First-principles data

## reaction Ti(HCl)CpNCl* → TiCpNCl* + HCl* on N/Ti-terminated TiN(100)
harmonic transition-state theory on optB88-vdW//rev-vdW-DF2 results
remark: the same calculation in rev-vdW-DF2 missed its lab check on barriers; no saddle was found on the path; a reactant or product has no intact minimum
200 °C forward rate constant, log10(k/s⁻¹): 11.2
300 °C forward rate constant, log10(k/s⁻¹): 11.7
400 °C forward rate constant, log10(k/s⁻¹): 12.1

## the reaction Rh(Me-amd)(CO)2* → Rh(CH3NC(CH3)NCH2)(CO)2* + H* on Rh(111) precovered with 10.2 Si per nm², 1.57 nm² cell, Me-amd: N,N'-dimethylacetamidinate
optB88-vdW//rev-vdW-DF2 results
remark: the same calculation in rev-vdW-DF2 missed its lab check on clean surfaces' barriers; the surface itself rearranges
activation energy (Ea) relative to the adsorbed reactant state: 1.40 eV

## cubic yttrium(III) oxide, oxygen self-interstitial neighboring germanium incorporated on the yttrium sublattice (Oᵢ–Ge_Y), charge 0, spin 1/2, on the Y site with 6 O at a mean 2.28 Å, about C1 symmetry, nucleus: Ge with 4 O at 1.75 to 1.81 Å, part of the defect, 3.83 Å from the atom with the most spin
PBEsol on HSE06 geometries results
remark: this charge is never the stable one; the isotropic part lacks core polarization
isotropic hyperfine coupling A_iso of the ⁷³Ge nucleus: -18.5 MHz
anisotropic ⁷³Ge hyperfine coupling constant b (A∥ = a + 2b): -1.38 MHz

## amorphous indium zinc oxide with an atomic In:Zn ratio of 1:1, O atom (bonded to 2 In and 2 Zn; 2.74 Å from the defect) at an O vacancy with one H 2.2 Å away (charge -1; as H on metal; the missing O was bonded to 2 In and 1 Zn; the metals nearest to the vacant site are In at 1.6 Å, In at 1.8 Å, Zn at 2.3 Å, In at 3.2 Å and In at 3.3 Å)
DFT-r2SCAN results
remark: such values missed their lab check; a learned potential made the glass; the structure isn't a minimum in HSE06; it may ionize in a larger cell; metals trap two of the electrons, and in HSE06 such forms are almost never as stable as charge +1
electric quadrupole coupling constant C_Q of the O-17 nucleus: 1.44 MHz
EFG asymmetry parameter η: 0.40

## hydroxylated α-Al₂O₃(0001) with a bridging OH density of 15.3 nm⁻², band of the umbrella of CH3 bonded to Si (2 modes per cell) at the reacting site before the step O-H* + O-SiMe2(NMe2)* → (O)2SiMe2* + HNMe2 (earlier: SiMe2(NMe2)2 binds at O-H and loses NMe2 as HNMe2), simulation cell of 1.4 nm²
rev-vdW-DF2 results
remark: not checked against measurements
IR intensity per cell with the field normal to the surface: 17 km/mol

## ZrO₂:N,F in the polar Pca21 orthorhombic phase, 1.56% N and 1.56% F anion-site substitution, unclamped Zr₃₂O₆₂NF supercell, homogeneous polarization inversion that interconverts the polar and nonpolar layers
r2SCAN+rVV10 results
remark: this method missed its lab check; real films switch at far lower fields
intrinsic Ec from the steepest slope of the path (forward): 11.1 MV/cm
intrinsic Ec from the steepest slope of the path (backward): 8.1 MV/cm

## a free-standing (112) film of 8 cation layers cut from tetragonal (P42/nmc) Hf0.5Zr0.5O2, indexed on a 3.6 × 3.6 × 5.2 Å cell, Hf and Zr in alternate planes, with 2 H2O taken up on each face per 37 Å² cell
one-shot HSE06 on r2SCAN+rVV10 orbitals and geometries results
remark: this method missed its lab check; it may have no barrier to the lower form; sensitive to the arrangement of H; only metastable; the k-mesh can miss a band edge
ionization energy (IE) from the bulk VBM to the higher of the two faces' vacuum levels: 7.66 eV
ionization energy from the bulk VBM at the surface with the lower vacuum level: 7.20 eV

## borosilicate glass with four B for every 15 Si, containing one interstitial W atom, ground-state site in each structural model, averaged over models
r2SCAN+rVV10 on r2SCAN geometries results
remark: not checked against measurements; the glass is a bond-switching model
(3+/2+) thermodynamic transition level above the valence band edge: 0.36 eV
(2+/+) thermodynamic transition level above the valence band edge: 1.61 eV
(+/0) thermodynamic transition level above the valence band edge: 2.68 eV